DFT results

Formula & Case & Theory & Remark & Result \\
\hline
the first transition state in the aqueous cleavage of the Si-Si bond of SiH(OH)-SiH2 in the ring SiH(OH)(SiH2)3 (a cluster model of amorphous silicon) by HF2⁻ & 3 further explicit waters, etchant at 1 mol/L, associative path; at this point: Si-F forms & B3LYP-D4/C-PCM & - & r(Si–Si_leaving) 2.360 angstrom; imaginary frequency magnitude 36 cm-1; length of the partially formed Si-F bond 2.019 angstrom; entering group–reaction centre–leaving group angle 81 deg \\
clean (10-10) facet of AlN & ordered monolayer of the thiol C8H18S (R-SH → RS* + H*, R = octyl, H* on a surface anion), 2.59 molecules per square nanometre, with 2 in the computational cell & rev-vdW-DF2 & this kind of calculation missed its lab check & height of the monolayer's topmost atom above that of the uncoated surface, excluding hydrogen atoms 6.9 angstrom \\
(Ca, Mo) co-doped monoclinic HfO2 (P21/c) with 6.25% Ca and 6.25% Mo on the cation sites & σ = 0, single SQS configuration, Hf28Ca2Mo2O64 & DFT-HSE06 & not checked against measurements & mean optical dielectric constant 4.39 \\
Pca2_1 Hf0.5Zr0.5O2(111) ferroelectric capacitor with Pd(111) electrodes under short-circuit boundary conditions & 6-cation-plane slab with ordered cations, fcc Pd epitaxially strained to the slab, atomically abrupt contacts, no domain walls, zero of polarization at cubic fluorite & r²SCAN+rVV10 & not checked against measurements & out-of-plane zero-field polarization of the structure at the film center, relative to cubic fluorite 30.1 μC cm⁻²; mid-film electric displacement 29.5 μC cm⁻²; relative change in out-of-plane lattice spacing from bulk to film center at the same in-plane lattice 0.0 %; mean out-of-plane polar cation–anion off-centring in the bulk material 0.17 angstrom \\
the gas-phase reaction Se(NEtMe)2 → SeH(NEtMe) + MeN=CHMe & - & transition-state theory on PBE0-D3(BJ) & not checked against measurements & base-10 logarithm of the high-pressure limiting rate constant (in s⁻¹) at 200 °C -6.1; base-10 logarithm of the high-pressure limiting rate constant (in s⁻¹) at 300 °C -2.6; base-10 logarithm of the high-pressure limiting rate constant (in s⁻¹) at 400 °C -0.2 \\
4H-SiC & W(i) center, ground-state structure at each charge state q & DD-r²SCAN & not checked against measurements & relaxation volume ΔV_rel of the 0 charge state 15.0 Å3; formation energy sensitivity to equibiaxial tensile strain in the (001) plane for the defect with charge 0, ∂E_form/∂ε -580 meV/%; dE_f/dε (uniaxial stress ∥ [100], tensile ε > 0, q = 0) -231 meV/% \\
Si & In(Si) center, charge 0, spin 1/2, about Cs symmetry, nucleus: Si with 3 Si at 2.33 Å and 1 In at 2.60 Å, with the most spin & r²SCAN on HSE06 geometries & the cell is far too small for this state; the isotropic part lacks core polarization & ²⁹Si Fermi contact term -26.1 MHz; ²⁹Si anisotropic hyperfine parameter b (with A∥ = a + 2b) -15.5 MHz \\
elementary step BH2Br* + * → BHBr* + H* on Mo(321) & - & harmonic transition-state theory on optB88-vdW//rev-vdW-DF2 & the same calculation in rev-vdW-DF2 missed its lab check on barriers & log10 of the forward rate coefficient in s⁻¹ at 200 °C 7.2; log10 of the forward rate coefficient in s⁻¹ at 300 °C 8.2; log10 of the forward rate coefficient in s⁻¹ at 400 °C 9.0; log10(k_rev/s⁻¹) at 300 °C, per site at unit coverages 7.6; common logarithm of the reaction probability per molecule striking the surface from the gas at 300 °C 0.0 \\